Computed values

A Cr_Cu center (site 1 of 2) in copper thiophosphate (Pmn2₁) (dopant: Cr, 8.33%) was studied in DFT-PBEsol, where its net spin moment of the cell equals 5 μB and its largest spin moment on one atom equals 3.516 μB.
Within DFT-PBEsol, a neutral O vacancy (3-fold site) in NiBi2PtO6 (R3) (30-atom cell) is found to have a net spin moment of the cell of 6 μB and a largest spin moment on one atom of 1.435 μB.
A Ga_Ca center in PbCl2-type calcium fluoride (1 in every 8 substituted) was studied in DFT-r2SCAN, where its net spin moment of the cell equals 1 μB and its largest spin moment on one atom equals 0.279 μB.
Within rev-vdW-DF2, a Br_Se center (site 2 of 2) in Cr1 S4 Se2 V2 (P3m1) (1 in every 8 substituted) (remark: doubtful: the moment doesn't fit the electron count, so bands are partly filled on this k-mesh) is found to have a net spin moment of the cell of 6.689 μB and a largest spin moment on one atom of 0.754 μB.